First-principles data

compound	system	functional	remark	C 1s BE (vs. E_vac of the adsorbate-free surface, one-point calibration to experiment) [eV]
amorphous SiO2 with 4.1 OH per nm²	C atom (in C5H15N2Si; bonded to 3 H and N; one of 4 alike) of the adsorbed product of the step O-H* + SiMe2(NMe2)2 → O-SiMe(NMe2)2* + CH4, coverage 0.69 per nm²	HSE06 ΔSCF on r2SCAN+rVV10 geometries	its lab check passed, but had no case like this; one small patch, and a learned potential made the glass; the surface is metastable, as it has a lower form; the product may have lower forms	290.96